Computed values

Task: estimate the r2SCAN+rVV10 result for Al5P3Se3 (#25).
Answer: formation energy per atom -0.84 eV per atom

Q: What does HSE06 give for ZnIn2SiN4 (I-42m)?
A: The calculated electronic band gap is 2.12 eV.

Task: estimate the OFR2 result for ZrTiAs (#139).
Answer: cell volume per atom 17.5 A^3/atom

Task: estimate the r2SCAN+U result for Mg3Ni3MnO8 (#166).
Answer: G-modulus 104 GPa and modulus of elasticity 259 GPa